r2SCAN meta-GGA gives Sc4AsP2S (P2/m) a shortest Sc–P distance of 2.64 Å, a shortest Sc–S distance of 2.69 Å and a shortest Sc–As distance of 2.70 Å.

r2SCAN meta-GGA gives AlYZr₂ (Cmcm, #63) an yttrium electric field gradient (V_zz) of -1.54 ×10²¹ V/m², an asymmetry parameter η of the Y EFG tensor of 0.13, an aluminum electric field gradient (V_zz) of 0.62 ×10²¹ V/m², an asymmetry parameter η of the Al EFG tensor of 0.55, a modulus of the aluminum nuclear quadrupole coupling e²Qq/h of 2.19 MHz and a highest zero-field quadrupole resonance frequency of the Al nuclei of 0.624 MHz.

r2SCAN+rVV10 predicts that Cl₂I₂Rb₂Sr (I4/mmm, #139) has a cell volume per atom of 41 Å³ per atom.

r2SCAN meta-GGA predicts that Au₂InNi₂ (P4/mbm, #127) has a bandgap calculated with spin–orbit coupling (SOC) of 0.00 eV.

r2SCAN+U gives AcCaCr₂O₈ (I-4m2, #119) a separation of the two highest valence bands in the VBM spin channel of 2.16 eV.

r2SCAN meta-GGA gives Al₂Ca (P6₃/mmc, #194) a modulus of the aluminum nuclear quadrupole coupling e²Qq/h of 5.21 MHz and a highest zero-field quadrupole resonance frequency of the Al nuclei of 1.56 MHz.

r2SCAN meta-GGA gives Ag₆Ba₂Ga₃ (P-62m, #189) a shortest Ag–Ga distance of 2.65 Å and a shortest Ba–Ag distance of 3.36 Å.

r2SCAN+rVV10 predicts that Cl₅MgRbZn (C2/c, #15) has an average QTAIM atomic volume of Rb of 26.9 Å3, an average QTAIM atomic volume of Mg of 5.6 Å3, an average QTAIM atomic volume of Zn of 12.6 Å3 and an average QTAIM atomic volume of Cl of 32.3 Å3.

r2SCAN meta-GGA gives tin-119 Mössbauer spectra of Ga₂Sn₃Sr₂ (Cmcm, #63) a ⟨δ⟩ relative to CaSnO₃ or SnO₂ of 2.20 mm/s.

r2SCAN meta-GGA gives LiO₈RhS₂ (C2/m, #12) a cell volume per atom of 11 Å³ per atom.

r2SCAN+rVV10 predicts that RbTl2PuI6 (R3) has a distance to the convex hull of 51 meV per atom, an atomisation energy per atom of 2.96 eV atom⁻¹, a calculated density of 5.25 g/cm3 and a formation energy with SOC of -1.111 eV atom⁻¹.

r2SCAN meta-GGA predicts that CoHf₃Ni₂ (P4/mmm, #123) has an average interband ε₂ between 800 and 2500 nm of 32.

r2SCAN+rVV10 predicts that C₄H₃ClO₄ (P2₁/c, #14) has a distance to the convex hull of 213 meV per atom, an atomisation energy per atom of 4.92 eV atom⁻¹ and a calculated density of 1.76 g/cm3.

r2SCAN meta-GGA gives tin-119 Mössbauer spectra of Au₃BiSn (P2₁/c, #14) a Sn isomer shift δ (vs. CaSnO₃ or SnO₂) of 2.53 mm/s, an electric quadrupole splitting at the tin nucleus of 0.51 mm/s, a tin electric field gradient (V_zz) of -6.02 ×10²¹ V/m² and an asymmetry parameter η of the Sn EFG tensor of 0.34.

r2SCAN+U predicts that Mn₃O₁₄P₄ (P1, #1) has an average QTAIM atomic volume of Mn of 9.9 Å3, an average QTAIM atomic volume of P of 2.8 Å3 and an average QTAIM atomic volume of O of 15.6 Å3.

r2SCAN meta-GGA gives Ca₃Mg₈Zn₃ (Immm, #71) an average Bader charge of Ca of 1.28 e, an average Bader charge of Mg of 0.31 e and an average Bader charge of Zn of -2.11 e.

r2SCAN meta-GGA gives LaRh2O5 (Pnma) a ρ × λ (worst axis) of 156 ×10⁻¹⁶ Ω m² and a degree of spin polarization of the current of -100 %.

r2SCAN meta-GGA gives La5Ge3F (I4/mcm) a 4p-projected electron count per Ge site in the occupied bands of 2.9, a band center ε_4p − E_F of occupied Ge states of -1.89 eV, a 2p-projected electron count per F site in the occupied bands of 5.4 and a band center ε_2p − E_F of occupied F states of -8.17 eV.

r2SCAN meta-GGA predicts that MgPdZn3 (P21/m) has a reflectivity for light of wavelength 450 nm of 62 %, a reflectivity for light of wavelength 550 nm of 66 %, a reflectivity for light of wavelength 633 nm of 75 % and a reflectivity for light of wavelength 650 nm of 76 %.

r2SCAN meta-GGA predicts that Hf2Zr3Rh (Cmmm) has an unscreened Drude ħω_p of 3.93 eV, a lowest unscreened intraband plasma energy over electric-field directions of 3.05 eV, a ħω of the lowest plasmon of 16.63 eV, a plasmonic figure of merit −ε′/ε″ at 633 nm of 0.27, an absorptance averaged over the solar spectrum in the opaque limit of 37 % and a visible light transmission (VLT) through a 10 nm film of 24 %.

r2SCAN+rVV10 predicts that Cs₄FO (C2/m, #12) has a cell volume per atom of 45 Å³ per atom.

r2SCAN meta-GGA gives Be₃Nb (R-3m, #166) (remark: metallic, and in good metals electrons carry most of the heat) a K/G of 1.17, a longitudinal speed of sound of 8.47 km s⁻¹, a transverse sound velocity of 5.35 km s⁻¹, an average sound speed v_avg of 5.89 km s⁻¹, a Debye temperature of 801 K and a minimum lattice thermal conductivity κ_min of 2.2 W/(m K).

r2SCAN meta-GGA gives Cd₂CsF₆K (P4/mmm, #123) a modulus of the potassium nuclear quadrupole coupling e²Qq/h of 0.125 MHz, a highest zero-field quadrupole resonance frequency of the K nuclei of 0.062 MHz, a cadmium electric field gradient (V_zz) of -0.144 ×10²¹ V/m² and an asymmetry parameter η of the Cd EFG tensor of 0.00.

r2SCAN meta-GGA predicts that NiIr (P4/mmm) has a plasma frequency ω_p of 5.90 eV, a Fermi velocity v_F (rms) of 4.38 ×10⁵ m/s, a product of resistivity and mean free path of 7.01 ×10⁻¹⁶ Ω m², a plasma frequency along the direction where it is lowest of 4.53 eV, a maximum Drude plasma frequency of 6.48 eV and a resistivity × MFP along the best axis of 6.02 ×10⁻¹⁶ Ω m².